Task: estimate the PBEsol+D3(BJ) result for In2MgGeN4 (I-42m, #121).
Answer: calculated widest gap near the Fermi level 0.961 eV and calculated gap between filled and empty levels 0.961 eV

Task: estimate the RS-DDH result for KP2BiSe6 (P21).
Answer: calculated widest gap near the Fermi level 2.826 eV and calculated gap between filled and empty levels 2.826 eV

Task: estimate the M11 result for Po(Te) in ZrCu2SSeTe (P-1, #2) (1/4 substitution).
Answer: calculated widest gap near the Fermi level 5.369 eV and calculated gap between filled and empty levels 5.369 eV

Q: What does DFT (PBEsol) give for ordered Ge0.3125Si0.6875 (Cm, #8)?
A: The calculated widest gap near the Fermi level is 0.438 eV and the calculated gap between filled and empty levels is 0.438 eV.

As measured, Nb2O5 (phase not stated) has a band gap of 3.4 eV (n-type).
Task: estimate the HSE06 hybrid DFT result for Zn substituting for Nb in B-Nb2O5 (C2/c) (1 in 8) (remark: doubtful).
Answer: calculated widest gap near the Fermi level 2.212 eV

Q: What does r2SCAN+D3(BJ) give for neutral V(Rb) in Ag3K2RbSb2 (R-3m, #166) (supercell of 32 atoms)?
A: The calculated widest gap near the Fermi level is 1.456 eV and the calculated gap between filled and empty levels is 0.000 eV.

Q: What does HSE06 hybrid DFT give for a neutral Ta interstitial in VTaO4 (C2/m) (36-atom cell)?
A: The calculated widest gap near the Fermi level is 1.212 eV, the calculated gap between filled and empty levels is 1.212 eV, the net spin moment of the cell is 17 μB and the largest spin moment on one atom is 2.287 μB.

As measured, undoped Sr2FeNbO6 (cubic double perovskite, Fm-3m) has a band gap of 2.06 eV.
Q: What does PBEsol0 give for a neutral O vacancy (site 3 of 3) in Sr2FeNbO6 (P21/c) (40-atom cell) (remark: not the ground state)?
A: The calculated widest gap near the Fermi level is 1.175 eV, the calculated gap between filled and empty levels is 0.000 eV, the net spin moment of the cell is 18 μB and the largest spin moment on one atom is 4.073 μB.

Task: estimate the r2SCAN+rVV10 result for GaCoB2O6 (R-3, #148).
Answer: calculated widest gap near the Fermi level 2.201 eV and calculated gap between filled and empty levels 2.201 eV

Task: estimate the HSE06 hybrid DFT result for a sheet of Pb3CdSSe3.
Answer: calculated widest gap near the Fermi level 1.762 eV and calculated gap between filled and empty levels 1.762 eV

In the lab, undoped WSe2 (layer-type, P63/mmc) shows a band gap of 1.2 eV.
Q: What does r2SCAN+rVV10 give for Hf(W) in 2H-tungsten(IV) selenide (P6_3/mmc, #194) (1/8 substitution)?
A: The calculated widest gap near the Fermi level is 0.696 eV and the calculated gap between filled and empty levels is 0.000 eV.

Experiment gives undoped Ga2S3 (Cc) a band gap of 3.4 eV.
Task: estimate the r2SCAN meta-GGA result for Sb(S) (site 1 of 3) in alpha′-digallium trisulfide (Cc, #9) (1/24 substitution).
Answer: calculated widest gap near the Fermi level 1.224 eV and calculated gap between filled and empty levels 0.561 eV